Q: What does r2SCAN+rVV10 give for a lone Sn ad-atom on W(100) (remark: the slab's magnetism may be an artefact)?
A: The adatom–W bond length (shortest) at the lowest-barrier diffusion transition state is 2.74 Å, the vertical distance above the clean surface's outermost atom at the saddle of the minimum-barrier hop is 2.10 Å, the atoms-in-molecules (AIM) charge at the saddle point of the minimum-barrier hop is -0.14 e and the magnitude of the adatom's Hirshfeld spin moment at the transition state of the lowest-barrier hop is 0.02 Bohr magnetons.